Calculated properties

Q: What does r²SCAN+SOC give for MgZn3C4O12 (space group R-3)?
A: The valence-band spin-splitting energy is 0.00 meV, the valence-band spin-splitting coefficient α is 0.00 eV Å, the conduction-band spin splitting is 0.00 meV and the linear spin-splitting coefficient of the conduction band is 0.00 eV Å.

Task: estimate the r²SCAN+SOC result for PaAg2LiS4 (space group P2/m).
Answer: valence-band spin-splitting energy 0.00 meV, valence-band spin-splitting coefficient α 0.00 eV Å, conduction-band spin splitting 0.00 meV and linear spin-splitting coefficient of the conduction band 0.00 eV Å

Task: estimate the r²SCAN+SOC result for Ac2GeF8 (space group C2).
Answer: valence-band spin-splitting energy 22 meV and conduction-band spin splitting 1 meV

Task: estimate the r²SCAN+SOC result for C18H16BrFO2 (space group P1).
Answer: valence-band spin-splitting energy 1 meV and conduction-band spin splitting 0.00 meV

Q: What does r²SCAN+SOC give for Y2SiO5 (space group Pnma)?
A: The valence-band spin-splitting energy is 0.00 meV, the valence-band spin-splitting coefficient α is 0.00 eV Å, the conduction-band spin splitting is 0.00 meV and the linear spin-splitting coefficient of the conduction band is 0.00 eV Å.

Q: What does r²SCAN+SOC give for NbTiLaO6 (space group C2)?
A: The valence-band spin-splitting energy is 7 meV and the conduction-band spin splitting is 2 meV.

Q: What does r²SCAN+SOC give for ScCuBaTe3 (space group P2_1/m)?
A: The valence-band spin-splitting energy is 0.00 meV, the valence-band spin-splitting coefficient α is 0.00 eV Å, the conduction-band spin splitting is 0.00 meV and the linear spin-splitting coefficient of the conduction band is 0.00 eV Å.

Q: What does r²SCAN+SOC give for CeKCsBr6 (space group P-31c)?
A: The valence-band spin-splitting energy is 0.00 meV, the valence-band spin-splitting coefficient α is 0.00 eV Å, the conduction-band spin splitting is 0.00 meV and the linear spin-splitting coefficient of the conduction band is 0.00 eV Å.

Q: What does r²SCAN+SOC give for Ta2La2SrN6 (space group I4/mmm)?
A: The valence-band spin-splitting energy is 0.00 meV, the valence-band spin-splitting coefficient α is 0.00 eV Å, the conduction-band spin splitting is 0.00 meV and the linear spin-splitting coefficient of the conduction band is 0.00 eV Å.

Q: What does r²SCAN+SOC give for PbAg2K2F6 (space group C2/m)?
A: The valence-band spin-splitting energy is 0.00 meV, the valence-band spin-splitting coefficient α is 0.00 eV Å, the conduction-band spin splitting is 0.00 meV and the linear spin-splitting coefficient of the conduction band is 0.00 eV Å.

Q: What does r²SCAN+SOC give for Ca2BiInO6 (space group P21/c)?
A: The valence-band spin-splitting energy is 0.00 meV, the valence-band spin-splitting coefficient α is 0.00 eV Å, the conduction-band spin splitting is 0.00 meV and the linear spin-splitting coefficient of the conduction band is 0.00 eV Å.

Q: What does r²SCAN+SOC give for SnAg2Te3 (space group Cmc2_1)?
A: The valence-band spin-splitting energy is 80 meV, the valence-band spin-splitting coefficient α is 2.8 eV Å, the conduction-band spin splitting is 31 meV and the linear spin-splitting coefficient of the conduction band is 1.6 eV Å.

Q: What does r²SCAN+SOC give for CsAsCl6 (space group C2/c)?
A: The valence-band spin-splitting energy is 0.00 meV, the valence-band spin-splitting coefficient α is 0.00 eV Å, the conduction-band spin splitting is 0.00 meV and the linear spin-splitting coefficient of the conduction band is 0.00 eV Å.

Task: estimate the r²SCAN+SOC result for Cs3Rb(SeO3)2 (space group P-3m1).
Answer: valence-band spin-splitting energy 0.00 meV, valence-band spin-splitting coefficient α 0.00 eV Å, conduction-band spin splitting 0.00 meV and linear spin-splitting coefficient of the conduction band 0.00 eV Å

Task: estimate the r²SCAN+SOC result for Tl3LaB4O12 (space group R32).
Answer: valence-band spin-splitting energy 0.00 meV and conduction-band spin splitting 0.00 meV

Task: estimate the r²SCAN+SOC result for SeS (space group Fddd).
Answer: valence-band spin-splitting energy 0.00 meV, valence-band spin-splitting coefficient α 0.00 eV Å, conduction-band spin splitting 0.00 meV and linear spin-splitting coefficient of the conduction band 0.00 eV Å

Task: estimate the r²SCAN+SOC result for AlAg2F5 (space group Cmcm).
Answer: valence-band spin-splitting energy 0.00 meV, valence-band spin-splitting coefficient α 0.00 eV Å, conduction-band spin splitting 0.00 meV and linear spin-splitting coefficient of the conduction band 0.00 eV Å

Q: What does r²SCAN+SOC give for Al2MgBa2Sb4 (space group C2/m)?
A: The valence-band spin-splitting energy is 0.00 meV, the valence-band spin-splitting coefficient α is 0.00 eV Å, the conduction-band spin splitting is 0.00 meV and the linear spin-splitting coefficient of the conduction band is 0.00 eV Å.

Task: estimate the r²SCAN+SOC result for RbLiB2H8 (space group Cmc2_1).
Answer: valence-band spin-splitting energy 0.00 meV and conduction-band spin splitting 0.00 meV

Task: estimate the r²SCAN+SOC result for KSnP (space group P63mc).
Answer: valence-band spin-splitting energy 7 meV, valence-band spin-splitting coefficient α 0.10 eV Å and conduction-band spin splitting 47 meV

Q: What does r²SCAN+SOC give for CuCaCsCl4 (space group P2_1/m)?
A: The valence-band spin-splitting energy is 0.00 meV, the valence-band spin-splitting coefficient α is 0.00 eV Å, the conduction-band spin splitting is 0.00 meV and the linear spin-splitting coefficient of the conduction band is 0.00 eV Å.

Q: What does r²SCAN+SOC give for C14H10O4Sn (space group P-1)?
A: The valence-band spin-splitting energy is 0.00 meV, the valence-band spin-splitting coefficient α is 0.00 eV Å, the conduction-band spin splitting is 0.00 meV and the linear spin-splitting coefficient of the conduction band is 0.00 eV Å.

Task: estimate the r²SCAN+SOC result for C20H12Cd3N14S6 (space group P-1).
Answer: valence-band spin-splitting energy 0.00 meV, valence-band spin-splitting coefficient α 0.00 eV Å, conduction-band spin splitting 0.00 meV and linear spin-splitting coefficient of the conduction band 0.00 eV Å

Q: What does r²SCAN+SOC give for YBi15Ti12O48 (space group P1)?
A: The valence-band spin-splitting energy is 0.00 meV, the conduction-band spin splitting is 62 meV and the linear spin-splitting coefficient of the conduction band is 0.59 eV Å.

Task: estimate the r²SCAN+SOC result for SnSr2K4P4 (space group Cc).
Answer: valence-band spin-splitting energy 0.00 meV, valence-band spin-splitting coefficient α 0.05 eV Å and conduction-band spin splitting 0.00 meV

Task: estimate the r²SCAN+SOC result for Mg5Rb2As4 (space group Cmcm).
Answer: valence-band spin-splitting energy 0.00 meV, valence-band spin-splitting coefficient α 0.00 eV Å, conduction-band spin splitting 0.00 meV and linear spin-splitting coefficient of the conduction band 0.00 eV Å

Q: What does r²SCAN+SOC give for Na3H2Cl (space group P-3m1)?
A: The valence-band spin-splitting energy is 0.00 meV, the valence-band spin-splitting coefficient α is 0.00 eV Å, the conduction-band spin splitting is 0.00 meV and the linear spin-splitting coefficient of the conduction band is 0.00 eV Å.

Q: What does r²SCAN+SOC give for RbKH2 (space group R-3m)?
A: The valence-band spin-splitting energy is 0.00 meV, the valence-band spin-splitting coefficient α is 0.00 eV Å, the conduction-band spin splitting is 0.00 meV and the linear spin-splitting coefficient of the conduction band is 0.00 eV Å.

Q: What does r²SCAN+SOC give for In2CdF8 (space group C2/m)?
A: The valence-band spin-splitting energy is 0.00 meV, the valence-band spin-splitting coefficient α is 0.00 eV Å, the conduction-band spin splitting is 0.00 meV and the linear spin-splitting coefficient of the conduction band is 0.00 eV Å.

Task: estimate the r²SCAN+SOC result for LaP2 (space group Cc).
Answer: valence-band spin-splitting energy 2 meV, valence-band spin-splitting coefficient α 0.09 eV Å and conduction-band spin splitting 1 meV

Q: What does r²SCAN+SOC give for AuNaRbAs (space group P2_1/m)?
A: The valence-band spin-splitting energy is 0.00 meV, the valence-band spin-splitting coefficient α is 0.00 eV Å, the conduction-band spin splitting is 0.00 meV and the linear spin-splitting coefficient of the conduction band is 0.00 eV Å.

Q: What does r²SCAN+SOC give for Ba2P6O17 (space group P2_1/c)?
A: The valence-band spin-splitting energy is 0.00 meV, the valence-band spin-splitting coefficient α is 0.00 eV Å, the conduction-band spin splitting is 0.00 meV and the linear spin-splitting coefficient of the conduction band is 0.00 eV Å.